First-principles data

Formula & Symmetry & System & Theory & Result \\
\hline
rock-salt scandium(III) nitride & Fm$\bar{3}$m, No. 225 & +0.75% biaxial strain in the (110) plane & TPSS & DOS near E$_{F}$ (about ±0.2 eV) 0.021 states/eV per atom \\
Cs$_{2}$Ge$_{2}$Se$_{5}$ & P2$_{1}$/c, No. 14 & - & vdW-DF-C09 & conduction-band effective mass 0.41 m₀ \\
C$_{20}$H$_{16}$Br$_{2}$ & P$\bar{1}$, No. 2 & at 6 GPa & LDA & conduction-band effective mass 1.16 m₀ \\
lead(II) zirconate & Amm2, No. 38 & +4.5% shear strain between [100] and [010] & HSE06 & calculated minimum direct band gap 3.937 eV; harmonic mean of the directional hole effective masses 0.565 m₀; strain-induced change in total energy 6.892 meV/atom; shear stress τ 3.363 GPa \\